MACE-MPA-0 (machine-learned potential) run on Ti2CSi (space group Pmmn, #59) finished: wavenumber of the lowest-lying optical phonon at the Brillouin zone centre (negative if imaginary) = -119.2 cm^-1
PET-OMat-S (machine-learned potential) run on Sn4BNS2 (space group P-3m1, #164) finished: wavenumber of the lowest-lying optical phonon at the Brillouin zone centre (negative if imaginary) = -92.82 cm^-1
DFT-PBEsol run on CdPbTe2 (space group R3m, #160) finished: wavenumber of the lowest-lying optical phonon at the Brillouin zone centre (negative if imaginary) = 14.01 cm^-1
PET-OMat-S (machine-learned potential) run on V6PtSi (space group Pm-3), -2.25% biaxial strain in the (001) plane, other dimensions held finished: wavenumber of the lowest-lying optical phonon at the Brillouin zone centre (negative if imaginary) = 137.8 cm^-1
PET-OMAD-S (machine-learned potential) run on PtAgCu2 (space group P4/mmm, #123) finished: wavenumber of the lowest-lying optical phonon at the Brillouin zone centre (negative if imaginary) = -27.17 cm^-1
bond-order (force field) run on Cd2SeTe (space group P3m1, #156), +1.6% equibiaxial strain in (0001) finished: wavenumber of the lowest-lying optical phonon at the Brillouin zone centre (negative if imaginary) = 56.53 cm^-1
PET-OMat-S (machine-learned potential) run on tetragonal strontium dicarbide, +1% [001] uniaxial strain finished: wavenumber of the lowest-lying optical phonon at the Brillouin zone centre (negative if imaginary) = 174.8 cm^-1
PET-OMAD-S (machine-learned potential) run on Li3In2CoO6 (space group C2/m) finished: wavenumber of the lowest-lying optical phonon at the Brillouin zone centre (negative if imaginary) = 102.7 cm^-1
PET-MAD-S 1.6 (machine-learned potential) run on Al8P3As5 (space group Cm, #8), Cm ordering, 46% unlike pairs finished: wavenumber of the lowest-lying optical phonon at the Brillouin zone centre (negative if imaginary) = 61.87 cm^-1
SevenNet-l3i5 (machine-learned potential) run on PtAgCuNi (space group Pmmm) finished: wavenumber of the lowest-lying optical phonon at the Brillouin zone centre (negative if imaginary) = -56.39 cm^-1
r2SCAN+rVV10 run on CdCl2-type nickel dichloride, +2% equibiaxial strain in (0001) finished: wavenumber of the lowest-lying optical phonon at the Brillouin zone centre (negative if imaginary) = 173.2 cm^-1
PET-OMat-S (machine-learned potential) run on GeSi2 (space group Imma), at 3 GPa finished: wavenumber of the lowest-lying optical phonon at the Brillouin zone centre (negative if imaginary) = 99.42 cm^-1